Calculated properties

Crystal, Functional, Valence offset (film less substrate) [eV], Conduction offset (film less substrate) [eV]
tetragonal Cu₂ZnGeSe₄(001)/hexagonal InN(101̄0) interface, r2SCAN+rVV10 with HSE06 band edges, 0.755, 0.866
cubic SrN₂O₆(111)/rhombohedral Sb₂Te₃(0001) interface, r2SCAN+rVV10 with HSE06 band edges, -4.66, 0.908